Calculated properties

[r2SCAN-D4//ωB97X-D3(BJ)] gaseous CrO2, name: chromium dioxide: adiabatic electron affinity (AEA) = 2.51 eV
[CCSD(T)//ωB97X-D3(BJ)] gaseous AlMe2(Me-amd), name: (N,N'-dimethylacetamidinato)dimethylaluminium (remark: not checked against measurements; the ion is at best metastable; a dipole-bound anion wouldn't show in this basis): adiabatic electron affinity (AEA) = -0.62 eV
[ωB97M-V//ωB97X-D3(BJ)] gaseous CoCp(PMe3), name: (cyclopentadienyl)(trimethylphosphine)cobalt (remark: not checked against measurements; more diffuse functions might bind the anion more; the ion is at best metastable; a dipole-bound anion wouldn't show in this basis): adiabatic electron affinity (AEA) = -0.24 eV
[ωB97M-V//ωB97X-D3(BJ)] gaseous SbMe(NEtMe), name: (ethylmethylamido)(methyl)antimony (remark: not checked against measurements): adiabatic electron affinity (AEA) = 0.93 eV
[r2SCAN-D4//ωB97X-D3(BJ)] gaseous TaCl2(OH), name: dichloro(hydroxo)tantalum (remark: not checked against measurements; a ground state's spin is unsure): EA (adiabatic, to the rearranged anion) = 0.87 eV
[B2GP-PLYP-D3(BJ)//ωB97X-D3(BJ)] gaseous WOCl4(NCMe), name: (acetonitrile)tetrachlorooxotungsten (remark: not checked against measurements; the ion may have a lower form): adiabatic electron affinity for forming the anion as weakly bound fragments = 3.18 eV
[PBE0-D3(BJ)//ωB97X-D3(BJ)] gaseous Mo(NCMe)2, name: bis(acetonitrile)molybdenum (remark: not checked against measurements; the ion may have a lower form): adiabatic electron affinity (AEA) = 1.18 eV
[CCSD(T)//ωB97X-D3(BJ)] gaseous ZnH(NHtBu), name: (tert-butylamido)hydridozinc (remark: not checked against measurements; the ion is at best metastable): adiabatic electron affinity (AEA) = -0.31 eV, vertical detachment energy (VDE) of the anion = 0.50 eV